DFT results

- amorphous SiO2 with 4.1 OH per nm², I atom (bonded to Hf; I-Hf 2.82 Å; one of 2 alike) of intact adsorbed HfI4, coverage 0.69 per nm²: r2SCAN ΔSCF on r2SCAN+rVV10 geometries (remark: its lab check passed, but had no case like this; one small patch, and a learned potential made the glass; the surface is metastable, as it has a lower form) BE(I 3d5/2) relative to E_vac of the surface prior to adsorption (single-line experimental calibration) 624.20 eV
- bare NiSi(010), in the setting Pnma, whose b is the shortest axis, I atom (bonded to Si and Ni of the surface; one of 2 alike) of reacted SiI4 (split into I2Si (on Ni and Si) and 2 × I (on Ni and Si)), coverage 0.89 per nm²: RPBE ΔSCF on r2SCAN+rVV10 geometries (remark: its lab check passed, but had no case like this; the thin slab distorts; the surface is metastable, as it has a lower form; other products may be lower) Fermi-referenced I 3d5/2 XPS binding energy calibrated to a single measured peak 619.54 eV
- clean Si(100)-p(2×2) with buckled dimers, I atom (in H2ISi; bonded to Si, and to Si of the surface) of reacted SiH2I2 (split into H2ISi (on Si) and I (on Si)), adsorbate coverage of 0.85 per nm²: r2SCAN ΔSCF on r2SCAN+rVV10 geometries (remark: its lab check passed, but had no case like this; other products may be lower) BE(I 3d5/2) relative to E_vac of the surface prior to adsorption (single-line experimental calibration) 625.83 eV
- pristine (0001) facet of α-phase Al₂O₃, I atom (in I3Si; bonded to Si) of reacted SiI4 (split into I3Si (on Al and O) and I (on Al)), adsorbate coverage of 0.73 per nm²: r2SCAN ΔSCF on r2SCAN+rVV10 geometries (remark: its lab check passed, but had no case like this; other products may be lower) BE(I 3d5/2) relative to E_vac of the surface prior to adsorption (single-line experimental calibration) 625.75 eV
- adsorbate-free Cu (111) facet, I atom (bonded to 3 Cu of the surface; one of 4 alike) of reacted SnI4 (split into I2Sn (on Cu) and 2 × I (on Cu)), adsorbate coverage of 1.14 per nm²: PBEsol ΔSCF on r2SCAN+rVV10 geometries (remark: its lab check passed, but had no case like this; other products may be lower) Fermi-referenced I 3d5/2 XPS binding energy calibrated to a single measured peak 619.49 eV
- adsorbate-free Mo (110) facet, I atom (bonded to 3 Mo of the surface; one of 2 alike) of reacted SiH2I2 (split into Si (on Mo), 2 × H (on Mo) and 2 × I (on Mo)), adsorbate coverage of 0.89 per nm²: r2SCAN ΔSCF on r2SCAN+rVV10 geometries (remark: its lab check passed, but had no case like this; other products may be lower) Fermi-referenced I 3d5/2 XPS binding energy calibrated to a single measured peak 620.19 eV
- clean NiAl(110), I atom (bonded to 2 Ni and 2 Al of the surface) of reacted TiI4 (split into I3Ti (on Ni) and I (on Al and Ni)), adsorbate coverage of 1.08 per nm²: RPBE ΔSCF on r2SCAN+rVV10 geometries (remark: its lab check passed, but had no case like this; other products may be lower) Fermi-referenced I 3d5/2 XPS binding energy calibrated to a single measured peak 619.95 eV
- (2×2)-O_hcp/Ru(0001) at θ_O = 0.25, I atom (in ITi; bonded to Ti) of reacted TiI4 (split into ITi (on O and Ru) and 3 × I (on Ru)), adsorbate coverage of 0.99 per nm²: PBEsol ΔSCF on r2SCAN+rVV10 geometries (remark: its lab check passed, but had no case like this; other products may be lower) Fermi-referenced I 3d5/2 XPS binding energy calibrated to a single measured peak 619.09 eV
- Ir(111), with a quarter layer of O in fcc hollows (2×2), I atom (in HfI3; bonded to Hf, and to Ir of the surface; one of 2 alike) of reacted HfI4 (split into HfI3 (on Ir and O) and I (on Ir)), coverage 0.98 per nm²: PBEsol ΔSCF on r2SCAN+rVV10 geometries (remark: its lab check passed, but had no case like this; other products may be lower) Fermi-referenced I 3d5/2 XPS binding energy calibrated to a single measured peak 619.14 eV
- bare RuAl(110), I atom (bonded to Ti, and to Ru of the surface) of intact adsorbed TiI4, coverage 1.00 per nm²: r2SCAN ΔSCF on r2SCAN+rVV10 geometries (remark: its lab check passed, but had no case like this; partly dissociated, with a bond stretched by over 18%; at best metastable, as a reacted form is lower) Fermi-referenced I 3d5/2 XPS binding energy calibrated to a single measured peak 619.48 eV
- adsorbate-free W (110) facet, I atom (bonded to 3 W of the surface; one of 2 alike) of reacted SiH2I2 (split into SiH2 (on W) and 2 × I (on W)), adsorbate coverage of 0.88 per nm²: PBEsol ΔSCF on r2SCAN+rVV10 geometries (remark: its lab check passed, but had no case like this; other products may be lower) Fermi-referenced I 3d5/2 XPS binding energy calibrated to a single measured peak 620.37 eV
- β-Si3N4(0001) with 6.0 NH2 and 6.0 NH per nm², I atom (bonded to Si) of intact adsorbed SiH2I2, coverage 0.67 per nm²: PBEsol ΔSCF on r2SCAN+rVV10 geometries (remark: its lab check passed, but had no case like this) BE(I 3d5/2) relative to E_vac of the surface prior to adsorption (single-line experimental calibration) 623.90 eV